DFT results

When Hg₂CdLa₃ (No. 164) is calculated with WC (remark: doubtful: it includes the strain energy of another functional's geometry), the energy of mixing ΔE_mix (reference states: LaCd and LaHg, both in space group Pm3̄m) is 1.307 meV per atom.